Simulation summary

## cubic thallium palladium fluoride TlPdF3 in Pm-3m, neutral Va(Pd), 40-atom cell
PBEsol results
N(E) within ~0.4 eV of E_F: 0.221 states/eV per atom

## rhombohedral Zr5C3N2 in R-3m, neutral Va(Zr) (site 2 of 3), 40-atom cell, from the pure elements
HSE06 results
remark: doubtful: it includes the strain energy of another functional's geometry
energy of formation: 6.4 eV

## Pb3S2I2, (110)-oriented film, about 12 Å thick (on the ordered crystal's own axes), with Ge for the outermost Pb
HSEsol results
calculated minimum direct band gap: 2.573 eV

## GaAl3B2P6 in C2, neutral Al-on-P antisite (next to 2 Al and 2 B), 36-atom cell
DD-RSH-CAM results
calculated largest gap near E_F: 1.165 eV
calculated energy gap between occupied and unoccupied states: 1.165 eV